{"compound": "La₆BiSe₄", "space_group": "Cmcm", "method": "r²SCAN+rVV10", "density of states at the Fermi level with spin-orbit coupling [per eV per atom]": 0.69}
{"compound": "KLiRuBr₆", "space_group": "P312", "method": "r²SCAN+rVV10", "Li quadrupolar coupling magnitude [MHz]": 0.019, "highest ν_NQR(Li) [MHz]": 0.010, "principal EFG component V_zz at the Ru site [×10²¹ V/m²]": 19.9, "asymmetry parameter η of the Ru EFG tensor": 0.11, "Ru quadrupolar coupling magnitude [MHz]": 221, "highest ν_NQR(Ru) [MHz]": 66.2}